Simulation summary

crystal & space group & case & observed & functional & remark & result \\
\hline
Ba$_3$Cu & Cmmm, orthorhombic & cell parameters taken from Ba$_3$Ni & - & DFT-PBEsol & - & density of states within about 0.2 eV of the Fermi energy 1.318 states/eV per atom; average Fermi velocity 2.343 10⁵ m/s \\
CaIr$_5$ & P6/mmm, hexagonal & - & - & SCAN & - & density of states within about 0.2 eV of the Fermi energy 1.403 states/eV per atom \\
D023 Pd$_3$In & - & (001) biaxial strain, ε = +0.5% & - & DFT-r2SCAN & doubtful: the average over energy may be far from the value at the Fermi level itself, and can even change the other way & density of states within about 0.2 eV of the Fermi energy 0.345 states/eV per atom \\
Li$_4$Au$_3$Sb & I4/mmm, tetragonal & - & - & DFT-r2SCAN & - & density of states within about 0.2 eV of the Fermi energy 0.151 states/eV per atom; Voigt–Reuss–Hill shear modulus 25.68 GPa; E$_{VRH}$ 66.82 GPa; c$_{11}$ 113.1 GPa; c$_{12}$ 36.65 GPa; c$_{13}$ 34.24 GPa \\
TiNiCu & Cmcm, orthorhombic & cell parameters taken from TiRhCu & - & DFT-PBEsol & - & density of states within about 0.2 eV of the Fermi energy 0.900 states/eV per atom \\
La6CoSn2 & P-62m & -0.75% biaxial strain in the (0001) plane & - & DFT-HSE06 & - & density of states within about 0.2 eV of the Fermi energy 1.001 states/eV per atom; energy difference ΔE with respect to the unstrained lattice 0.644 meV/atom; average in-plane stress (tensile positive) -0.503 GPa \\
Zr$_2$InN MAX phase & - & shear strain of +2.25% between the [0001] and [1$\bar{1}$00] directions & - & DFT-HSE06 & - & density of states within about 0.2 eV of the Fermi energy 0.341 states/eV per atom; energy difference ΔE with respect to the unstrained lattice 2.606 meV/atom; shear stress 2.153 GPa \\
GaSnBi & I4mm & +1% biaxial strain in the (100) plane, other dimensions held & - & SCAN & - & density of states within about 0.2 eV of the Fermi energy 0.495 states/eV per atom; average Fermi velocity 11.04 10⁵ m/s \\
Mg$_4$CuGa & I422, tetragonal & at 8 GPa & - & DFT (LDA) & - & density of states within about 0.2 eV of the Fermi energy 0.350 states/eV per atom \\
WReSeS3 & - & sheet, +2% uniaxial strain along a shortest lattice vector & - & TASK & - & density of states within about 0.2 eV of the Fermi energy 0.520 states/eV per atom \\
Nb3Mo3SnGe & R3 & - & - & optB86b-vdW & - & density of states within about 0.2 eV of the Fermi energy 0.414 states/eV per atom \\
cubic cobalt monoxide & Fm$\bar{3}$m, cubic & (110) biaxial strain, ε = +1.6% & unstrained CoO (NaCl type, Fm-3m): ordered moment = 3.8 μB (for Co, extrapolated to 0 K) & PBEsol+SOC & not the ground state & density of states within about 0.2 eV of the Fermi energy 1.862 states/eV per atom; maximum atom-resolved spin moment 2.347 μB; maximum on-site orbital magnetic moment (absolute value) 0.158 μB \\
ordered Sn$_{0.8}$Si$_{0.2}$C & R3m, rhombohedral & cell parameters taken from Ge$_4$SiC$_5$ & - & rev-vdW-DF2 & - & density of states within about 0.2 eV of the Fermi energy 0.249 states/eV per atom \\
Ag$_2$Sn$_5$ & C2/m, monoclinic & cell parameters taken from Ag$_2$In$_5$ & - & DFT-HSE06 & doubtful & density of states within about 0.2 eV of the Fermi energy 0.345 states/eV per atom \\
MnFe$_2$Pt$_2$Pd$_5$ & P4/mmm, tetragonal & cell parameters taken from MnFe$_2$Pt$_2$Ni$_5$ & - & DFT-PBEsol & - & density of states within about 0.2 eV of the Fermi energy 0.920 states/eV per atom; spin polarization around the Fermi energy 0.26 %; maximum atom-resolved spin moment 2.639 μB \\
TiCrAl$_6$ & P4/mmm, tetragonal & - & - & DFT-PBEsol & - & density of states within about 0.2 eV of the Fermi energy 0.496 states/eV per atom; spin polarization around the Fermi energy 12.01 %; maximum atom-resolved spin moment 1.747 μB; MCA energy (positive for easy-axis anisotropy) 0.000 meV/atom; magnetocrystalline anisotropy energy per unit volume (positive values favor an easy axis) -0.004 MJ/m³; orbital moment of the most magnetic element -0.010 μB \\
K$_2$WF$_6$ & P$\bar{6}$2m, hexagonal & - & - & mBEEF & - & density of states within about 0.2 eV of the Fermi energy 1.031 states/eV per atom \\
ZrCdAl$_2$ & P4/mmm, tetragonal & cell parameters taken from ZrGaAl$_2$ & - & vdW-DF2 & - & density of states within about 0.2 eV of the Fermi energy 0.265 states/eV per atom; average Fermi velocity 7.757 10⁵ m/s; Voigt–Reuss–Hill shear modulus 66.19 GPa; E$_{VRH}$ 166.3 GPa; c$_{11}$ 202.5 GPa; c$_{12}$ 100.4 GPa \\
Ti$_4$SnSiC$_2$ & P$\bar{6}$m2, hexagonal & +1% [11$\bar{2}$0] uniaxial strain & - & v2-sregTM & - & density of states within about 0.2 eV of the Fermi energy 0.408 states/eV per atom \\
IrCu3 & C2/m & +2% biaxial strain in the (001) plane & - & rVV10 & - & density of states within about 0.2 eV of the Fermi energy 0.672 states/eV per atom; average Fermi velocity 3.776 10⁵ m/s \\
WRu$_3$IrSi$_5$ & P4mm, tetragonal & - & - & OFR2 & - & density of states within about 0.2 eV of the Fermi energy 0.440 states/eV per atom \\
Ru$_4$NiAl$_5$ & C2/m, monoclinic & - & - & DFT-PBEsol & - & density of states within about 0.2 eV of the Fermi energy 0.539 states/eV per atom \\
Cr$_4$Mg & I4/m, tetragonal & - & - & DFT (LDA) & - & density of states within about 0.2 eV of the Fermi energy 0.876 states/eV per atom \\
Ca$_4$S$_3$ & R$\bar{3}$m, rhombohedral & - & - & DFT (LDA) & - & density of states within about 0.2 eV of the Fermi energy 0.251 states/eV per atom \\
Hf2Ta5 & I4/mmm & - & - & DFT-r2SCAN & - & density of states within about 0.2 eV of the Fermi energy 1.410 states/eV per atom \\
Sc$_4$Co & I4/m, tetragonal & - & - & DFT-PBEsol & - & density of states within about 0.2 eV of the Fermi energy 1.215 states/eV per atom \\
CuSe & I4/m & - & - & DFT-r2SCAN & - & density of states within about 0.2 eV of the Fermi energy 0.357 states/eV per atom \\
Ta$_3$Ni$_4$ & I4/mmm, tetragonal & [100] axis strained by +2%, remaining dimensions unchanged & - & DFT (LDA) & - & density of states within about 0.2 eV of the Fermi energy 0.530 states/eV per atom \\
HfH$_2$Te$_2$ & C2/m, monoclinic & - & - & r2SCAN+D3(BJ) & - & density of states within about 0.2 eV of the Fermi energy 0.116 states/eV per atom; Voigt–Reuss–Hill shear modulus 10.20 GPa; E$_{VRH}$ 24.00 GPa; VRH Poisson's ratio 0.177 \\
Bi$_3$AlO & Pm$\bar{3}$m, cubic & - & - & mBEEF & - & density of states within about 0.2 eV of the Fermi energy 0.596 states/eV per atom \\
Co$_3$AgCu$_2$Au$_2$ & R3m, rhombohedral & - & - & EV93 & - & density of states within about 0.2 eV of the Fermi energy 0.834 states/eV per atom; spin polarization around the Fermi energy -62.90 %; maximum atom-resolved spin moment 1.904 μB \\
BAl$_3$N$_2$As$_2$ & Cmm2, orthorhombic & - & - & DFT-PBEsol & - & density of states within about 0.2 eV of the Fermi energy 0.236 states/eV per atom \\